First-principles data

LAK on r2SCAN geometries gives an O atom (bonded to 1 In, 1 Ga and 2 Zn; 3.68 Å from the defect) at interstitial H (charge +1; as a hydroxyl; nearest metals Zn at 2.5 Å, In at 2.6 Å, Ga at 2.9 Å, Zn at 2.9 Å and Zn at 3.1 Å) in amorphous InGaZnO₄ cooled from the melt at 3 K/ps (remark: such values missed their lab check; a learned potential made the glass; includes a lasting rearrangement of the glass) an electric quadrupole coupling constant C_Q of the O-17 nucleus of -1.66 MHz.